Computed values

[rev-vdW-DF2] loss of one H atom from adsorbed CH3CH2CH2 to the surface, forming CH3CHCH2* and H*, on Si-terminated MoSi2(112) in the tetragonal phase (remark: this method missed its lab check; the barrier may be too low, as DFT didn't follow the whole path): Ea from the adsorbed reactant = 1.74 eV
[optB88-vdW//rev-vdW-DF2] splitting of CH2C(CH2)CO* into co-products CH2CCH2* and CO* on the (0001) face of ruthenium (remark: the same calculation in rev-vdW-DF2 missed its lab check): Ea from the adsorbed reactant = 0.41 eV
[RPBE//rev-vdW-DF2] TiBr4* dissociation to TiBr3* + Br* on the (110) face of the γ phase of TiAl, Al-terminated: Ea from the adsorbed reactant = 0.29 eV, saddle-point energy with respect to the gaseous reactant = -0.89 eV
[optB88-vdW//rev-vdW-DF2] the reaction CH3CCH3* → CH3CCH2* + H* on Si-terminated C54-TiSi2(111) (remark: the same calculation in rev-vdW-DF2 missed its lab check): Ea from the adsorbed reactant = 0.48 eV
[optB88-vdW//rev-vdW-DF2] I loss from SiBrI* to give SiBr* and I* on the Si-terminated (210) facet of HfSi (axis convention b < c < a) (remark: the same calculation in rev-vdW-DF2 missed its lab check): Ea from the adsorbed reactant = 0.10 eV
[RPBE//rev-vdW-DF2] step Al(N(CH3)2)F2* → AlF2* + N(CH3)2* on the Al/Ir-terminated IrAl(110) surface: Ea from the adsorbed reactant = 1.02 eV, saddle-point energy with respect to the gaseous reactant = -0.45 eV
[optB88-vdW//rev-vdW-DF2] formation of cyclo[CH2CH2CHCHCH]* and H* from cyclo[CH2CH2CH2CHCH]* on the Ir(211) facet (remark: the same calculation in rev-vdW-DF2 missed its lab check): Ea from the adsorbed reactant = 0.29 eV, saddle-point energy with respect to the gaseous reactant = -1.84 eV
[optB88-vdW//rev-vdW-DF2] the reaction SiHCl* → SiH* + Cl* on Si-terminated ZrSi2(021) (axes c < a < b) (remark: the same calculation in rev-vdW-DF2 missed its lab check): Ea from the adsorbed reactant = 0.37 eV
[optB88-vdW//rev-vdW-DF2] Al(C2H5)2* dissociation into Al(C2H5)* and C2H5* on the Al/Rh-terminated RhAl(110) surface (remark: the same calculation in rev-vdW-DF2 missed its lab check): Ea from the adsorbed reactant = 0.16 eV
[optB88-vdW//rev-vdW-DF2] HCO* → CO* + H* on Ru/Si-terminated RuSi(110) with the CsCl structure (remark: the same calculation in rev-vdW-DF2 missed its lab check; the saddle is mainly another motion than the bond's breaking): Ea from the adsorbed reactant = 0.40 eV
[r²SCAN+rVV10//rev-vdW-DF2] the reaction cyclo[CH(O)CHCHCHCHCH]* → C6H6* + O* on Mo(110) (remark: the same calculation in rev-vdW-DF2 missed its lab check): Ea from the adsorbed reactant = 0.19 eV
[RPBE//rev-vdW-DF2] reaction Al(N(CH3)2)(Cp)* → Al(Cp)* + N(CH3)2* on Al-terminated RuAl(100): Ea from the adsorbed reactant = 0.58 eV
[RPBE//rev-vdW-DF2] the reaction Mo((CH3)3CNH)(NH2)* → Mo((CH3)3CNH)(NH)* + H* on Mo/N-terminated β-Mo2N(001) (remark: the program warned about an electronic state): Ea from the adsorbed reactant = 1.30 eV
[rev-vdW-DF2] the reaction HI* → H* + I* on Al-terminated θ-CuAl2(001) precovered with 10.9 F per nm², 1.46 nm² cell (remark: this method missed its lab check on clean surfaces' barriers; the surface itself rearranges; the layer rearranges into a lower form than its reference; the layer has a lower arrangement that the search missed; counts from the reactant's rearranged layer; the top may be too high, as its layer is in a higher form than the reactant's; the search may have missed a lower arrangement of the layer; may include a further rebuilding of the surface; only an estimate, as no saddle converged; the top lies below the separated reactants or products): Ea from the adsorbed reactant = -0.03 eV
[optB88-vdW//rev-vdW-DF2] elementary step CH2CCH* → CHCCH* + H* at the Co/Si-terminated (110) surface of CoSi2 (remark: the same calculation in rev-vdW-DF2 missed its lab check): Ea from the adsorbed reactant = 1.20 eV
[r²SCAN+rVV10//rev-vdW-DF2] elementary step CH3C* → CH3* + C* on CoAl(110) with mixed Al/Co termination (remark: the same calculation in rev-vdW-DF2 missed its lab check; the slab's lower magnetic state isn't used): Ea from the adsorbed reactant = 1.61 eV
[rev-vdW-DF2] the reaction Rh(acac)(CO)2* → Rh(acac)(CO)* + CO* on Rh(111) precovered with 6.4 CH3 per nm², 1.57 nm² cell, acac: acetylacetonate (remark: this method missed its lab check on clean surfaces' barriers): Ea from the adsorbed reactant = 0.18 eV, saddle-point energy with respect to the gaseous reactant = -2.34 eV, TS energy shift, covered minus clean surface, gas-referenced = 0.69 eV
[rev-vdW-DF2] reaction iPr-dad* → CH3CH(CH2)NCHCHNCH(CH3)CH3* + H* on Ni-terminated δ-Ni2Si(100) (axes b < a < c), iPr-dad: 1,4-diisopropyl-1,4-diazabutadiene (remark: this method missed its lab check): Ea from the adsorbed reactant = 1.18 eV, saddle-point energy with respect to the gaseous reactant = -1.50 eV
[r²SCAN+rVV10//rev-vdW-DF2] AlF* → Al* + F* on Al-terminated Al3Ta(110) (remark: the same calculation in rev-vdW-DF2 missed its lab check): Ea from the adsorbed reactant = 0.16 eV, saddle-point energy with respect to the gaseous reactant = -1.49 eV
[rev-vdW-DF2] *CH3NHC → *CH3NC + *H over W(110) (remark: this method missed its lab check): Ea from the adsorbed reactant = 1.10 eV
[rev-vdW-DF2] the reaction Ti(N(CH3)2)2(C2H4)Cl* → Ti(N(CH3)2)2Cl* + C2H4* on Al-terminated Al3Ti(110) (remark: this method missed its lab check; DFT didn't follow the whole path): Ea from the adsorbed reactant = 0.61 eV
[RPBE//rev-vdW-DF2] the reaction HCHO* → HCO* + H* on Al/Ni-terminated NiAl(110): Ea from the adsorbed reactant = 0.71 eV, saddle-point energy with respect to the gaseous reactant = 0.28 eV
[r²SCAN+rVV10//rev-vdW-DF2] surface reaction SiH2OCH(CH2N(CH3)2)(CH3)(ads) → SiHOCH(CH2N(CH3)2)(CH3)(ads) + H(ads) on NiSi(111) (Ni/Si termination) (remark: the same calculation in rev-vdW-DF2 missed its lab check; the barrier may be too low, as DFT didn't follow the whole path): Ea from the adsorbed reactant = 0.22 eV
[r²SCAN+rVV10//rev-vdW-DF2] elementary step SiClOCH3* + * → SiOCH3* + Cl* on TaSi2(10-12) with Si termination (remark: the same calculation in rev-vdW-DF2 missed its lab check): Ea from the adsorbed reactant = 0.45 eV